Computed values

LAK predicts that YSc2AlN4 in R3m, #160 (remark: doubtful: it includes the strain energy of another functional's geometry) has an enthalpy of formation of -1.7 eV per atom.

r²SCAN predicts that SrLaAsS in R3m, #160 has an enthalpy of formation of -2.1 eV per atom.

WC predicts that ZrTiV10 in C2/m, #12 has an enthalpy of formation of 0.1 eV per atom.

vdW-DF-cx gives NaLi2Sb in Fm-3m, #225 an enthalpy of formation of -0.6 eV per atom.

r²SCAN gives RbBaSbCl6 in P312 an enthalpy of formation of -1.9 eV per atom.

SevenNet-l3i5 (machine-learned potential) gives In7N2P5 in R3m, #160 an enthalpy of formation of 0.0 eV per atom.

HSE06 predicts that SrGa2Te4 in Cccm, #66 has an enthalpy of formation of -0.9 eV per atom.

RPA@r2SCAN gives Tl2AlH5 in P4/mmm, #123 an enthalpy of formation of 0.2 eV per atom.

r²SCAN predicts that HfTiMoPd in P4mm, #99 has an enthalpy of formation of -0.4 eV per atom.

PET-OMAD-S (machine-learned potential) gives HfTiC2 in P4/mmm, #123 an enthalpy of formation of -0.9 eV per atom.

r2SCAN+rVV10 predicts that CsAuO2 in C2/m, #12 (remark: doubtful: it relaxed to a cell whose proportions differ from the given one's by over 8%) has an enthalpy of formation of -0.8 eV per atom.

PET-MAD-S 1.6 (machine-learned potential) gives BaCa3Sn8 in R32 an enthalpy of formation of -0.4 eV per atom.

r2SCAN+D3(BJ)-ATM gives RhPdZnGa in P4mm, #99 an enthalpy of formation of -0.6 eV per atom.

r2SCAN+rVV10 predicts that Ca3SeO6 in R-3 has an enthalpy of formation of -2.4 eV per atom.

r²SCAN gives BaBeAsH in P3m1 an enthalpy of formation of -0.8 eV per atom.

HSE06 predicts that SnPb3SSe2Te in Pmm2, #25 has an enthalpy of formation of -0.5 eV per atom.

r²SCAN gives WRu2In in P4/mmm, #123 an enthalpy of formation of 0.0 eV per atom.

revTPSS predicts that Pb3Ge2Sn in Imm2, #44 (remark: doubtful: it includes the strain energy of another functional's geometry) has an enthalpy of formation of 0.3 eV per atom.

LDA predicts that TiZrSn2Bi2 in P4mm (remark: doubtful: it includes the strain energy of another functional's geometry) has an enthalpy of formation of -0.3 eV per atom.

LDA predicts that AgCdVSO3 in P1, #1 (remark: doubtful: it includes the strain energy of another functional's geometry) has an enthalpy of formation of -1.5 eV per atom.

GGA-PBEsol predicts that Cs2CoS2F in P-3m1, #164 has an enthalpy of formation of -1.3 eV per atom.

GGA-PBEsol gives Y4Co4InGa in C2/m, #12 an enthalpy of formation of -0.4 eV per atom.

vdW-DF-C09 predicts that Ba2Zn3Sn in Pmm2, #25 (remark: doubtful: it includes the strain energy of another functional's geometry) has an enthalpy of formation of -0.3 eV per atom.

r²SCAN gives Mg2Cd2ZnSe5 in I-4m2 an enthalpy of formation of -1.0 eV per atom.

r²SCAN predicts that ScIn2GaN4 in C2/m, #12 has an enthalpy of formation of -0.5 eV per atom.

r²SCAN gives Sc2N in P-3m1, #164 an enthalpy of formation of -1.4 eV per atom.

HSE06 gives KZnAs in P-6m2, #187 an enthalpy of formation of -0.5 eV per atom.

WC predicts that SrYAgSe3 in C2/m (remark: doubtful: it includes the strain energy of another functional's geometry) has an enthalpy of formation of -1.6 eV per atom.

RPA@r2SCAN gives HfLi2 in P6/mmm, #191 an enthalpy of formation of 0.4 eV per atom.

OFR2 predicts that Sc4AsSb2Bi in P2/m (remark: doubtful: it includes the strain energy of another functional's geometry) has an enthalpy of formation of -1.1 eV per atom.

r2SCAN+SOC gives LaMo2Ge2C in P4/mmm, #123 an enthalpy of formation of -0.5 eV per atom.

LDA gives Ga4PAs2Bi in Amm2, #38 an enthalpy of formation of -0.2 eV per atom.